* tetragonal GaZnSrGe2 (#119), at the lattice parameters of SrMgGaGe2: DFT-PBEsol ρ_0λ along c 12.23 10⁻¹⁶ Ω m²